When S on N's site next to Ti on Al's site in wurtzite AlN [P63mc] (charge +1, spin 1/2, about Cs symmetry, nucleus: Al with 4 N at 1.85 to 1.94 Å, 2.72 Å from the atom with the most spin) is calculated with DD-PBE0 on HSE06 geometries (remark: the isotropic part lacks core polarization), the ²⁷Al isotropic hyperfine coupling constant is -2.05 MHz and the ²⁷Al anisotropic hyperfine constant b (A∥ = a + 2b) is 0.86 MHz.
We ran r2SCAN-D4//rev-vdW-DF2 on solid Cu3(C5HF6N2)3 (C5HF6N2 has SMILES FC(F)(F)c1cc(C(F)(F)F)[n-]n1) (crystal of discrete molecules packed in P1̄, 2 f.u. in the primitive cell) (remark: the same calculation in rev-vdW-DF2 missed its lab check on differences between like compounds; melting and decomposition are ignored; this method overstates metal-organics' vapor pressures, on average over tenfold; a very soft mode may overstate the entropy and pressure) and found that its log10(p_vap/Pa) at 125 °C is -1.4, its log10(p_vap/Pa) at 175 °C is 1.0 and its log10(p_vap/Pa) at 225 °C is 2.8.
We ran HSE06 on vacant O site in amorphous In–Ga–Sn oxide (In:Ga:Sn = 4:1:1) (mean over 3 sites with 1 In + 1 Ga + 1 Sn around the O site, Fermi level at the conduction band minimum, against ½O2) (remark: a learned potential made the glass; not checked against measurements) and found that its defect formation energy E^f[X^q] for q = +2 is 1.95 eV.
When fcc Ir Σ7 (321)[1̄11] symmetrical tilt boundary containing Ta (solute on the Ir site 2.0 Å away from the interface plane, boundary area of 0.83 nm² per solute atom) is calculated with r2SCAN (remark: this method missed its lab check), the segregation energy ΔE_seg from a bulk Ir substitutional site (negative if bound) is -0.16 eV.
When Ca-Sn codoped zincblende GaN with 12.5% and 12.5% of the cations replaced, respectively (unstressed, disorder represented by a single Ga₃₆Ca₆Sn₆N₄₈ quasirandom cell) is calculated with r2SCAN+rVV10, the effective coordination number around Ga is 3.9, the average bond length of Ga is 1.959 angstrom, the effective coordination number around Sn is 4.0, the average bond length of Sn is 2.060 angstrom, the effective coordination number around Ca is 4.0 and the average bond length of Ca is 2.257 angstrom.
When the aqueous equilibrium [Sr(NO3)(H2O)8]⁺ ⇌ [Sr(NO3)(OH)(H2O)6] + H2O + H⁺ (ligand, in any protonation state: nitrate) is calculated with PBE0-D3(BJ)/SMD//B3LYP-D4 with 12 explicit outer waters (remark: the same calculation in ωB97M-V/SMD missed its lab check; the method's mean absolute error on like measurements is 2.2 log units), the pK_a at 25 °C is 10.8.
We ran LC-ωPBE-D3(BJ)/SMD//B3LYP-D4 on Si–O bond cleavage in Si(C₂H₅)(CH₃)₂-OSiH₃ (silylated oxide or low-k film cluster model) by OH⁻ in aqueous solution (explicit solvation by 3 further H2O, 1 mol dm⁻³ etchant, by an associative mechanism) (remark: this method missed its lab check) and found that its free energy of activation ΔG_act (25 °C, max. rise from reactants or any prior minimum) is 79.9 kJ mol⁻¹ and its log10 of the reaction rate per bond in 1/s from the Eyring equation at 25 °C with 1 M etchant is -1.2.
We ran r2SCAN+rVV10//rev-vdW-DF2 on the reaction cyclo[CH(CH3)CH2CH2CH2CH2]* → cyclo[C(CH3)CH2CH2CH2CH2]* + H* on Sc/Si-terminated ScSi(010) (axes c < a < b) (remark: the same calculation in rev-vdW-DF2 missed its lab check) and found that its activation energy from the adsorbed reactant is 1.21 eV and its transition-state energy relative to the gas-phase reactant is 0.49 eV.
When the reaction Li* + F* + NH3(g) → Li vacancy + Li(NH2)(g) + HF(g) at a top Li atom (originally bonded to 5 F) on LiF (100) surface (1.18 nm^2 surface supercell) is calculated with rev-vdW-DF2//r2SCAN+rVV10 (remark: r2SCAN+rVV10 missed its lab check on which materials etch), the overall reaction energy per atom removed is 5.42 eV.
We ran DD-PBE0 on HSE06 geometries on the complex formed by In substituting for Hf and Zr substituting for Hf in monoclinic HfO₂ (charge 0, spin 1/2, about C1 symmetry, nucleus: In with 7 O at 2.09 to 2.49 Å, part of the defect, 2.49 Å from the atom with the most spin) and found that its ¹¹⁵In nuclear quadrupole coupling constant is 164 MHz and its N↑ − N↓ in the atom's Voronoi cell is 0.001 electrons.
When the reaction Ti(cyclo[CCHCHCHCH])(CH3)2(Cp)* → Ti(CH3)2(Cp)* + cyclo[CCHCHCHCH]* on Si-terminated TiSi(210) (axes b < c < a) is calculated with RPBE//rev-vdW-DF2 (remark: an adsorbate's ring lies on the surface, and has nearly left its metal), the activation energy from the adsorbed reactant is 1.11 eV.
We ran r2SCAN+rVV10//rev-vdW-DF2 on the reaction SiFCH3* → SiCH3* + F* on Pt(111) (remark: not checked against measurements) and found that its ΔrE for separately adsorbed species is 1.49 eV.
We ran HSE06 ΔSCF on r2SCAN+rVV10 geometries on an N atom (in C6H18N3Ti; bonded to 2 C and Ti; one of 3 alike) of the adsorbed product of the step Si-H* + Ti(NMe2)4 → Si-Ti(NMe2)3* + HNMe2 on Si0.5Ge0.5(100)-(2×1), with one H on each dimer atom (coverage 0.82 per nm²) (remark: its lab check passed, but had no case like this; one random arrangement of the alloy; the product may have lower forms) and found that its BE(N 1s) relative to E_vac of the surface prior to adsorption (single-line experimental calibration) is 402.91 eV.
When gaseous NbF2Cl (name: chlorodifluoroniobium) is calculated with G0W0@ωB97X-D3(BJ)//ωB97X-D3(BJ) (remark: not checked against measurements), the ionization energy of occupied level 7, counted from the highest, degenerate levels grouped is 15.5 eV, the ionization energy of occupied level 8, counted from the highest, degenerate levels grouped is 16.0 eV, the ionization energy of occupied level 9, counted from the highest, degenerate levels grouped is 16.3 eV, the ionization energy of occupied level 10, counted from the highest, degenerate levels grouped is 17.0 eV, the ionization energy of occupied level 11, counted from the highest, degenerate levels grouped is 24.4 eV and the ionization energy of occupied level 12, counted from the highest, degenerate levels grouped is 35.6 eV.
When randomly distributed B_Si substitutional defects in cubic CoSi [P2₁3] (3.1 per 100 lattice sites, i.e. 6% of the Si sublattice, ferromagnetic initialization) is calculated with PBEsol, the mass density is 6.86 g cm⁻³ and the relative volume difference from the pristine crystal with the same number of sites (uncertain by 0.5 percentage points or more) is -1.4 %.
When Si(CH₃)F₂–OSiH₃ + H₃PO₄ (aqueous Si–O cleavage, low-k organosilicate cluster model) (explicit solvation by 3 further H2O, 1 mol dm⁻³ etchant, by an associative mechanism) is calculated with ωB97M-V/C-PCM//B3LYP-D4 (remark: this method missed its lab check), the complexation free energy at 25 °C (reactant complex minus separated reactants) is 39.3 kJ mol⁻¹, the Gibbs free energy change at 25 °C from the separated reactants to transition state 1 (Si-O bond-forming step) is 53.5 kJ mol⁻¹, the Gibbs energy change from the separated reactants to the first intermediate (adduct) at 25 °C is 48.6 kJ mol⁻¹, the ΔG of TS2 vs. separated reactants (H transfer, 25 °C) is 71.2 kJ mol⁻¹, the Gibbs free energy of the second intermediate (adduct) relative to the separated reactants at 25 °C is 63.4 kJ mol⁻¹ and the relative Gibbs energy of the post-reaction complex (25 °C, separated reactants as zero) is 38.6 kJ mol⁻¹.